Calculated properties

With r²SCAN on HSE06 geometries, we obtain for an O substitutional on N paired with an O substitutional on N (O_N–O_N) in h-BN (at the measured lattice, charge +1, spin 1/2, about Cs symmetry, nucleus: N with 3 B at 1.42 to 1.46 Å, 2.89 Å from the atom with the most spin, mean of 2 alike) an e²Qq/h (¹⁴N) of 0.29 MHz and a local spin population from Voronoi analysis of 0.002 electrons.
With transition-state theory on r²SCAN on r²SCAN+rVV10 geometries, we obtain for one He atom in a-As2Se3 (remark: not checked against measurements; a learned potential made the glass; uncertain by an order of magnitude or more; a real film may be far more permeable; in some cells a lower path may be missing, or the top is approximate, as no saddle converged) a log10 of the permeation coefficient in mol/(m·s·Pa) (low-pressure limit, 25 °C, median of 5 cells) of -22.6, a log10 of the permeation coefficient in mol/(m·s·Pa) (low-pressure limit, 200 °C, median of 5 cells) of -19.1 and a log10 of the permeation coefficient in mol/(m·s·Pa) (low-pressure limit, 400 °C, median of 5 cells) of -17.3.
With PBE0-D3(BJ) on r²SCAN+rVV10 geometries, we obtain for the reaction Ge-Se + NH3 → Ge-NH2 + H-Se of one molecule with one Ge-Se bond in amorphous GeSe2 (at one 2.4 Å bond picked as typical, with the attacked Ge bonded to 4 Se, and the leaving Se to 2 Ge at an angle of 101° to the bond) (remark: barely checked against measurements; a learned potential made the glass; probably about 0.2 eV too low, to judge by coupled cluster on molecules; the highest of 2 saddles; a higher saddle may lie on the way) a relative TS energy ΔETS (w.r.t. the gas-phase reactant and guest-free glass) of 1.47 eV and a ΔE‡ relative to the molecule's lowest minimum beside the bond of 1.03 eV.
With rev-vdW-DF2//r²SCAN+rVV10, we obtain for the reaction N-SiH(NH2)(NMe2)* + NH3 → N-SiH(NH2)2* + HNMe2 (co-reactant's ligand exchange; following N-H* + SiH(NMe2)3 → N-SiH(NMe2)2* + HNMe2 and then N-SiH(NMe2)2* + NH3 → N-SiH(NH2)(NMe2)* + HNMe2; the grafted Si is bonded to one NH of the surface) on β-phase Si3N4(0001) at coverages of 6.0 NH2 nm⁻² and 6.0 NH nm⁻² (1.50 nm² cell) (remark: not checked against measurements) an E_ads before reaction (negative = bound) of -0.34 eV, an overall reaction energy ΔE (isolated reactants → isolated products) of 0.15 eV, a reaction energy from separated reactants to separated products at the most favorable site found of 0.11 eV, a reaction energy ΔEr before product desorption, referenced to the separated reactants of -0.20 eV and a ΔE_des (gaseous product) of 0.36 eV.
With HSE06 on r²SCAN+rVV10 geometries, we obtain for tetragonal (P42/nmc) ZrO2 with Mg on 6.25% of the cation sites and W on 6.25% of the cation sites (stress-free, one quasi-random Zr28Mg2W2O64 cell) (remark: not checked against measurements; the tetragonal cell is distorted, and is tetragonal only on average) a calculated bandgap (counting any defect levels) of 4.4 eV.
Calculations on an N atom (bonded to 2 C and Zr; one of 2 alike) of intact adsorbed Zr(NEtMe)4 on bare Si(100) p(2×2) surface with tilted dimers (coverage 0.42 per nm²) with r²SCAN ΔSCF on r²SCAN+rVV10 geometries (remark: not checked against measurements; partly dissociated, with a bond stretched by over 18%) yield a N 1s CLS vs. N bonded to 2 C and Zr in gaseous tetrakis(ethylmethylamido)zirconium(IV) of 0.22 eV, an initial-state part of the N 1s shift (relative to N bonded to 2 C and Zr in gaseous Zr(NEtMe)4) of 1.76 eV and a final-state (screening) part of the N 1s shift (relative to N bonded to 2 C and Zr in gaseous Zr(NEtMe)4) of -1.54 eV.
Calculations on C on O's site next to Sn on Hf's site in monoclinic HfO2 (P21/c) (on the O site with 3 Hf neighbours at a mean 2.08 Å, net spin 1 μB at charge +1 and 2 μB at charge 0) with DD-r²SCAN (remark: one charge is never the lowest (negative U); the spin is unsure; such values missed their lab check) yield a vertical photoionisation energy for electron release from charge state 0 of 5.60 eV.
With PBE0-D3(BJ)/SMD//B3LYP-D4, we obtain for the solution-phase reaction HCl + Hf(OH)(OSiH3)3 → SiH3(OH) + HfCl(OH)(OSiH3)2 (solvent: water) (undissociated molecules at 1 mol/L in pure water, no explicit solvent) (remark: checked against only a few measurements) a Gibbs free energy of reaction at 25 °C of -23.3 kJ/mol.
Calculations on the band of the rock of CH3 bonded to Si (the higher in wavenumber of 2 such; 2 modes per cell) at the reacting site after the step SiMe3(NMe2) → SiMe3* + NMe2* on bare (0001) surface of hexagonal La2O3 (1.2 nm² cell) with rev-vdW-DF2 (remark: not checked against measurements; the product may have lower forms) yield an integrated IR absorption intensity per cell, polarised along the surface normal of 0.7 km/mol.
With PBE0-D3(BJ)//ωB97X-D3(BJ), we obtain for the gas-phase reaction Ti(OH)I3 + H2O → Ti(OH)2I2 + HI (remark: the same calculation in ωB97M-V missed its lab check on transition metals' reaction enthalpies; a structure keeps a stray imaginary mode) a H(products) − H(reactants) at 298 K of 8.1 kJ/mol.
Calculations on Sn(NMe2)4 adsorbed on bare wurtzite ZnO(10-10) (coverage 0.75 per nm², intact) with r²SCAN+rVV10 yield a slab deformation energy of 0.95 eV, an adsorbate strain energy (distortion/interaction analysis) of 2.03 eV, an interaction energy between the deformed adsorbate and the deformed surface of -6.60 eV and a nonlocal correlation contribution to the adsorption energy (dispersion) of -0.97 eV.
With r²SCAN + transition-state theory with a kT/h prefactor, we obtain for a regular Si-O bond near the interface of HfO2/SiO2 on Si0.75Ge0.25(001) strained to Si (1.7 Å into the amorphous SiO2 from interface 1, the upper (001) face of Si0.75Ge0.25 against SiO2, total charge 0, reaction: among the atoms of Si-O + H2O, a step that breaks Hf-O and O-H and forms O-H and Si-O) (remark: one path at one site in one model; a more direct path may be much lower; an end point may not be fully relaxed; not checked against measurements) a decadic logarithm of the forward rate constant in 1/s, corrected for zero-point energy, at 125 °C of -24.1, a decadic logarithm of the forward rate constant in 1/s, corrected for zero-point energy, at 400 °C of -8.8, a zero-point-corrected log10 of the reverse reaction rate in s⁻¹ at 125 °C of 5.8 and a zero-point-corrected log10 of the reverse reaction rate in s⁻¹ at 400 °C of 9.0.
Calculations on adsorbed Ir(CH2CHCH2)3 on Ir(111) with preadsorbed NH at 5.6 per nm² (1.61 nm² cell) with rev-vdW-DF2 (remark: the layer has a lower arrangement that the search missed; the search may have missed a lower arrangement of the layer) yield a longest Ir–C bond in the adsorbed species of 2.25 Å and a longest C-C bond length in the adsorbate of 1.43 Å.
With G0W0@ωB97X-D3(BJ)//ωB97X-D3(BJ), we obtain for gaseous SiCl3 (name: silicon trichloride) (remark: not checked against measurements) a binding energy of occupied level 1, counted from the highest, with levels of like energy grouped of 9.4 eV, a binding energy of occupied level 2, counted from the highest, with levels of like energy grouped of 12.1 eV, a binding energy of occupied level 3, counted from the highest, with levels of like energy grouped of 12.5 eV, a binding energy of occupied level 4, counted from the highest, with levels of like energy grouped of 13.1 eV, a binding energy of occupied level 5, counted from the highest, with levels of like energy grouped of 13.6 eV and a binding energy of occupied level 6, counted from the highest, with levels of like energy grouped of 14.0 eV.
With PBEsol ΔSCF on HSE06 geometries, we obtain for an N atom (bonded to 1 H at 1.01 Å and 3 Ga at 1.95 to 1.96 Å; bonded to the added H; 6.4 Å into the GaN from the interface at the N face (000-1) of GaN) at interstitial H (charge +1; 5.4 Å into the GaN from the interface at the N face (000-1) of GaN) in a stack of Al2SiO5 on (0001) GaN (remark: atoms' shifts narrowly missed their lab check; one small model of the interface) a shift in the nitrogen 1s core-electron binding energy from its mean inside the pristine GaN of 1.14 eV, an initial-state part of ΔEB(N 1s) w.r.t. the mean EB of interior sites in GaN with the defect absent of 0.76 eV and a core-hole screening term in the nitrogen 1s photoemission shift from the mean line inside the GaN before the defect is introduced of 0.38 eV.
Calculations on interstitial Sn (Sn_i) diffusion in IrO2 (P42/mnm, #136) with r2SCAN yield a QTAIM (Bader) net atomic charge of Sn at the saddle point of 2.23 e, a m_Sn at the TS of 0 Bohr magnetons, a saddle-point relaxation volume of 18.3 Å^3, a nearest tin-oxygen distance at the transition state of 2.04 Å and a nearest tin-iridium distance at the transition state of 2.49 Å.
Calculations on the Mo/o-HfO2/Mo stack in short circuit ((001)-oriented Pca2_1 film, (110)-oriented metal) (8 cation planes thick, bcc Mo strained to fit the film, abrupt single-domain model, polarization counted from cubic fluorite, with 1/2 H added for each outermost cation at its top interface, polarized toward the top interface) with RPBE on r²SCAN+rVV10 geometries (remark: not checked against measurements; includes any change in the interface's reconstruction) yield a H uptake energy of the interface relative to the stoichiometric interface and H2 at 0 K, uncorrected of -0.40 eV per H added.
Calculations on an O atom (bonded to 4 Ga at 1.92 to 2.24 Å) in amorphous Ga2O3 (defect-free, quenched sample 5) with r2SCAN (remark: such values missed their lab check; a learned potential made the glass; the sign means little, as η is near 1) yield a ¹⁷O quadrupole coupling constant (C_Q) of 2.64 MHz and a η (EFG) of 0.90.
Calculations on a-Si2N2O with NH2, OH and NH at 1.7, 3.4 and 3.4 per nm² respectively, after adsorption of 6.8 HCl per nm² (1.18 nm² cell) with r²SCAN+rVV10 (remark: a rebuilt layer, which a real surface needn't reach; from a provisional projection; one patch of a glass that a learned potential made; the starting surface has a lower form) yield a mean H-N ICOHP for added H bonded to 1 N of -8.38 eV and a mean hydrogen–nitrogen bond order (ICOBI) for added hydrogen bound to 1 N of 0.78.
With HISS, we obtain for Zr on Si's site near the interface of orthorhombic Hf0.5Zr0.5O2(100) on amorphous SiO2 (5.9 Å into the amorphous SiO2 from interface 1, at a site bonded to 4 O) (remark: one site in one model; shallow levels aren't counted) a stable charge across the gap of orthorhombic Hf0.5Zr0.5O2 of 0.00 e.
With RPBE on r²SCAN+rVV10 geometries, we obtain for a short-circuited Pt(111)/wurtzite AlN(0001)/Pt(111) capacitor (8 cation planes thick, fcc Pt strained to fit the film, abrupt single-domain model, with 1/3 N added for each outermost cation at its top interface, polarized toward the top interface) (remark: the same calculation in HSE06 missed its lab check; an electrode reconstructed) an n-type SBH (polarization away from the interface) of 3.04 eV, an electron barrier height for polarization directed toward the interface of 2.61 eV, a hole barrier Φh at the interface with negative bound polarization charge of 1.28 eV and a p-type Schottky barrier with polarisation pointing towards the interface of 1.71 eV.
With PBEsol on HSE06 geometries, we obtain for a Hg substitutional on Si (Hg_Si) in zinc blende Si0.5Ge0.5 (an ordered alloy, charge +1, spin 3/2, about Td symmetry, nucleus: Ge with 3 Si at 2.38 Å and 1 Hg at 2.59 Å, 2.59 Å from the atom with the most spin, mean of 4 alike) (remark: the ground state is unsure; probably depends on the cell's size; sensitive to the k-mesh) a local spin population from Voronoi analysis of 0.172 electrons.
Calculations on an In atom (bonded to 6 O; 3.91 Å from the defect) at an O vacancy holding one H (charge +1; as H on metal; the missing O was bonded to 1 In, 1 Ga and 1 Zn; nearest metals Zn at 1.8 Å, In at 2.0 Å, Ga at 2.5 Å, Ga at 3.3 Å and In at 3.7 Å) in amorphous InGaZnO4 cooled from the melt at 3 K/ps with LAK on r²SCAN geometries (remark: such values missed their lab check, which had only other elements; a learned potential made the glass; the sign means little, as η is near 1) yield a ¹¹⁵In C_Q of 80 MHz.
Calculations on a neutral C atom on As's site in clean GaAs(001)-c(4×4)β, strained by +3.0% in its plane (1.35 nm² cell) with r²SCAN+rVV10 (remark: this method missed its lab check; may include the trapping of the dopant's carrier) yield an energy change on moving the substituent from the eighth atomic layer to the outermost layer (negative if favourable) of -0.01 eV, a segregation energy from the eighth atomic layer to the second atomic layer (a fourfold site next to two anions) (negative if favourable) of -0.22 eV, a segregation energy from the eighth atomic layer to the second atomic layer (a threefold site next to one anion) (negative if favourable) of -0.14 eV, an energy of the substituent in layer 4 relative to layer 8 (negative if favourable) of -0.50 eV and a layer-8-to-layer-6 segregation energy, negative if favored of 0.00 eV.
With rev-vdW-DF2, we obtain for the dissociation of Al(N(CH3)2)2(Me-amd)* into Al(N(CH3)2)(Me-amd)* and N(CH3)2* on Al/Ru-terminated RuAl(110) (Me-amd: N,N'-dimethylacetamidinate) a dTS(Al-N), breaking bond of 2.54 Å, a transition-state imaginary-mode wavenumber with immobile slab atoms, sign dropped of 136 cm⁻¹, a total net Bader charge of the adsorbed species in the TS geometry of -0.08 e and a ZPE correction to Ea,fwd of 0.01 eV.
Calculations on boron incorporated interstitially at the coincidence phase boundary between (110)-oriented tetragonal MoSi2 and Si-terminated, (111)-oriented cubic (3C) SiC (one solute atom per 0.71 nm², matched at 4:9 surface cells, rotated by 0.1°, SiC strained by -2% and -2.3%) with r2SCAN (remark: not checked against measurements; an idealized interface, with no sites tried inside the SiC; a lower, rearranged form isn't counted) yield a free-surface segregation energy from an interstitial site in bulk MoSi2 (negative if bound), solute on the MoSi2 fracture surface of -1.31 eV.
Calculations on an ordered monolayer of the carboxylic acid C7HF5O2 (R-COOH → RCOO* + H*, R = pentafluorophenyl, H* on a surface anion) on uncovered (110) surface of SnO2 with the rutile structure (2.33 molecules per nm², 1 per cell) with rev-vdW-DF2 (remark: this kind of calculation missed its lab check; sensitive to the slab's thickness; such changes were mostly too negative) yield a work function shift ΔΦ on coating (vacuum-level step, excluding band bending) of -1.28 eV.
With PBEsol, we obtain for the band of the torsion of OH bonded to Si (one mode per cell) at the reacting site before the step Hf-O-H* + SiMe3(NMe2) → Hf-O-SiMe3* + HNMe2 (earlier: HfCl4 binds at O-H and loses Cl as HCl, then H2O replaces the grafted group's Cl with OH, releasing HCl (three times)) on SiO2(101) (α-cristobalite, 4.9 single silanols/nm²) (1.6 nm² cell) (remark: not checked against measurements; rough, from few k-points) an IIR per cell (in-plane, x + y) of 150 km/mol.
Calculations on C on Si's site with added F near the interface of nitrided SiO2 on the polar faces of 4H-SiC (3.2 Å into the 4H-SiC from interface 1, the Si face, (0001), of 4H-SiC against nitrided SiO2) with HISS (remark: one site in one model; the passivant doesn't stay bonded at the defect; not checked against measurements) yield an energy released on binding a free F atom, with the defect in charge state +1 both before and after of 2.05 eV and a BE vs. free F atom (EF at 4H-SiC VB edge, positive = bound) of 2.05 eV.
Calculations on the reaction Co(tmeda)Cl* → CoCl* + tmeda* on Co(0001) (tmeda: tetramethylethylenediamine) with harmonic transition-state theory on rev-vdW-DF2 (remark: this method missed its lab check on barriers; no saddle, and the path may rise further) yield a common logarithm of the rate constant of the back reaction in s⁻¹ per site, at 300 °C and unit coverages of 8.7.
With r²SCAN ΔSCF on r²SCAN+rVV10 geometries, we obtain for an O atom (bonded to H and C) of intact adsorbed HCOOH on clean In0.5Ga0.5As(110) surface (coverage 0.69 per nm²) (remark: not checked against measurements; the alloy is an ordered stand-in) an initial-state contribution to the O 1s core-level shift relative to O bonded to H and C in gaseous HCOOH of 0.93 eV.
With LAK on r²SCAN geometries, we obtain for an O atom (bonded to 3 In and 1 Zn; 3.32 Å from the defect) at an O vacancy (charge 0; the missing O was bonded to 2 In and 1 Zn; nearest metals In at 1.7 Å, In at 2.2 Å, Zn at 2.4 Å, In at 3.0 Å and In at 3.1 Å) in amorphous InGaZnO_x (In/Ga/Zn molar ratio 2/1/3) (remark: such values missed their lab check; a learned potential made the glass) a ¹⁷O quadrupole coupling constant (C_Q) of -2.88 MHz.